{"formula": "Zn(C2H3O2)2·2H2O", "sg": "C2/c", "xc": "r2SCAN+rVV10", "formation energy [eV per atom]": -0.85}
{"formula": "KLiSn2Te3", "sg": "P4/nmm", "xc": "r2SCANh", "formation energy [eV per atom]": -0.66}
{"formula": "Ba2Ru3O9", "sg": "I23", "xc": "DFT-r2SCAN", "formation energy [eV per atom]": -1.81}
{"formula": "CuInHfS3", "sg": "Cmcm", "xc": "DFT-r2SCAN", "formation energy [eV per atom]": -1.11}
{"formula": "gallium(II) sulfide (GaS)", "sg": "R-3m", "expt.": "GaS (P63/mmc): formation enthalpy = -46.4 kcal/mol (298 K, combustion calorimetry)", "xc": "r2SCANh", "formation energy [eV per atom]": -0.80}
{"formula": "BiMnGaO5", "sg": "Pbam", "xc": "r2SCAN+U", "formation energy [eV per atom]": -1.76}
{"formula": "KHg2NbMo2Te2Se4", "sg": "Cm", "xc": "r2SCAN+rVV10", "formation energy [eV per atom]": -0.67}
{"formula": "CaAlSiO3N", "sg": "Pnma", "xc": "DFT-r2SCAN", "formation energy [eV per atom]": -2.57}
{"formula": "GeSiO4", "sg": "C2221", "xc": "DFT-r2SCAN", "formation energy [eV per atom]": -2.37}
{"formula": "Ra2U2O7", "sg": "Fd-3m", "xc": "r2SCAN+U", "formation energy [eV per atom]": -3.37}
{"formula": "In2Sn3Bi2", "sg": "Pnnm", "xc": "r2SCAN+rVV10", "formation energy [eV per atom]": 0.12}
{"formula": "Al3Ge2Sb2", "sg": "R3", "xc": "DFT-r2SCAN", "formation energy [eV per atom]": -0.06}
{"formula": "CaAl2SiS6", "sg": "P4/ncc", "xc": "DFT-r2SCAN", "formation energy [eV per atom]": -1.34}
{"formula": "NbV2Si", "sg": "Ama2", "xc": "DFT-r2SCAN", "formation energy [eV per atom]": -0.42}
{"formula": "ScRu2Ga", "sg": "Fm-3m", "xc": "DFT-r2SCAN", "formation energy [eV per atom]": -0.46}
{"formula": "dizirconium silicide (Zr2Si)", "sg": "I4/mcm", "expt.": "formation enthalpy = -209.2 kJ/mol, or -0.7227 eV/atom", "xc": "DFT-PBEsol", "formation energy [eV per atom]": -0.85}